DFT results

[r2SCAN with the gap of HSE06, with independent particles] BaBi3O4SeI (No. 31): film's extinction coefficient k at 248 nm = 1.42, film's refractive index n at 248 nm = 2.66
[r2SCAN+rVV10 with the gap of HSE06, with independent particles] Ca4SnTe5 (No. 166): film's extinction coefficient k at 248 nm = 2.43, film's refractive index n at 248 nm = 1.89
[r2SCAN+rVV10, with independent particles] Ta4W3Sn (No. 229): film's extinction coefficient k at 248 nm = 2.86, film's refractive index n at 248 nm = 2.65
[r2SCAN with the gap of HSE06, with independent particles] Cu3InTe2I2 (P-4m2): film's extinction coefficient k at 248 nm = 1.58, film's refractive index n at 248 nm = 2.79
[r2SCAN+rVV10 with the gap of HSE06, with independent particles] PbNb2O6 (No. 38): film's extinction coefficient k at 248 nm = 0.89, film's refractive index n at 248 nm = 3.46
[r2SCAN, with independent particles] Ba4Pb2Ti4SnNb4O24 (P-42m): film's extinction coefficient k at 248 nm = 1.60, film's refractive index n at 248 nm = 2.79
[r2SCAN with the gap of HSE06, with independent particles] Na12Li4Al4GeTe12 (No. 197): film's extinction coefficient k at 248 nm = 1.63, film's refractive index n at 248 nm = 2.68
[r2SCAN+U with the gap of HSE06, with independent particles] CuCo2O4 (I41/amd): film's extinction coefficient k at 248 nm = 1.19, film's refractive index n at 248 nm = 3.11
[r2SCAN+D4, with independent particles] Li2LuCu2Te4 (No. 166): film's extinction coefficient k at 248 nm = 1.59, film's refractive index n at 248 nm = 2.74
[r2SCAN, with independent particles] Y3C (No. 71): film's extinction coefficient k at 248 nm = 1.24, film's refractive index n at 248 nm = 1.46
[r2SCAN with the gap of HSE06, with independent particles] Sn6SiO8 (No. 186): film's extinction coefficient k at 248 nm = 1.23, film's refractive index n at 248 nm = 2.51
[r2SCAN with the gap of HSE06, with independent particles] SrLa2Se2S2 (No. 43): film's extinction coefficient k at 248 nm = 1.59, film's refractive index n at 248 nm = 2.84
[r2SCAN with the gap of HSE06, with independent particles] SnICl (P3m1): film's extinction coefficient k at 248 nm = 2.09, film's refractive index n at 248 nm = 3.08
[r2SCAN+rVV10 with the gap of HSE06, with independent particles] Bi5Sb3S12 (No. 146): film's extinction coefficient k at 248 nm = 2.23, film's refractive index n at 248 nm = 2.15
[r2SCAN with the gap of HSE06, with independent particles] TmWB4 (No. 55): film's extinction coefficient k at 248 nm = 2.00, film's refractive index n at 248 nm = 2.66
[r2SCAN+U with the gap of HSE06, with independent particles] Cu4Co3RhO8 (No. 166): film's extinction coefficient k at 248 nm = 1.34, film's refractive index n at 248 nm = 3.11
[r2SCAN+rVV10 with the gap of HSE06, with independent particles] NaLiGa2Te4 (I-4): film's extinction coefficient k at 248 nm = 1.66, film's refractive index n at 248 nm = 2.80
[r2SCAN with the gap of HSE06, with independent particles] LaAgHf2N4 (P-3m1): film's extinction coefficient k at 248 nm = 1.49, film's refractive index n at 248 nm = 2.72
[r2SCAN, with independent particles] ZrTa4N6 (P6322): film's extinction coefficient k at 248 nm = 1.55, film's refractive index n at 248 nm = 2.77
[r2SCAN, with independent particles] B2 CoGa: film's extinction coefficient k at 248 nm = 1.85, film's refractive index n at 248 nm = 3.14
[r2SCAN+U with the gap of HSE06, with independent particles] TaVO5 (Cc): film's extinction coefficient k at 248 nm = 1.19, film's refractive index n at 248 nm = 2.83
[r2SCAN with the gap of HSE06, with independent particles] CaZrN2 (No. 166): film's extinction coefficient k at 248 nm = 1.02, film's refractive index n at 248 nm = 2.04
[r2SCAN+rVV10 with the gap of HSE06, with independent particles] BiCuOS (P4/nmm): film's extinction coefficient k at 248 nm = 1.50, film's refractive index n at 248 nm = 2.62
[r2SCAN+rVV10, with independent particles] La3RuON4 (P4/mbm): film's extinction coefficient k at 248 nm = 1.19, film's refractive index n at 248 nm = 2.39
[r2SCAN with the gap of HSE06, with independent particles] In6ReO12 (No. 148): film's extinction coefficient k at 248 nm = 1.15, film's refractive index n at 248 nm = 2.05
[r2SCAN with the gap of HSE06, with independent particles] Pb6ZrO8 (No. 14): film's extinction coefficient k at 248 nm = 1.78, film's refractive index n at 248 nm = 2.65
[r2SCAN with the gap of HSE06, with independent particles] Ba2LaGaTe3Se2 (Ima2): film's extinction coefficient k at 248 nm = 1.96, film's refractive index n at 248 nm = 2.81
[r2SCAN with the gap of HSE06, with independent particles] PbBi4Ta2O11Te (Pmc21): film's extinction coefficient k at 248 nm = 1.44, film's refractive index n at 248 nm = 2.78
[r2SCAN+rVV10 with the gap of HSE06, with independent particles] LaBiO2Te (No. 63): film's extinction coefficient k at 248 nm = 2.13, film's refractive index n at 248 nm = 2.39
[r2SCAN+rVV10 with the gap of HSE06, with independent particles] CsRbCd3Te4 (No. 46): film's extinction coefficient k at 248 nm = 1.80, film's refractive index n at 248 nm = 2.47
[r2SCAN, with independent particles] BaSrOs2Ir2B4 (No. 115): film's extinction coefficient k at 248 nm = 1.63, film's refractive index n at 248 nm = 2.77
[r2SCAN with the gap of HSE06, with independent particles] PuO3 (No. 15): film's extinction coefficient k at 248 nm = 0.72, film's refractive index n at 248 nm = 2.36